Simulation summary

Cu self-diffusion along the Σ5 (210)[001] symmetric tilt grain boundary in fcc Cu
functional: PBEsol
remark: the same calculation in r2SCAN missed its lab check
E_vf of Cu: 0.45 eV
E_f(Cu_i): 0.31 eV